Calculated properties

Calculations on TS2 of the aqueous GeH$_{2}$F-SiH$_{3}$ + F⁻ reaction (Ge–Si cleavage, cluster model of SiGe) (3 further explicit waters, etchant at 1 mol/L, direct path with no adduct; at this point: H transfer) with ωB97M-V/SMD//B3LYP-D4 yield a q$_{IAO}$(central Ge) of 1.25 e and a leaving Si atom charge (IAO) of -0.06 e.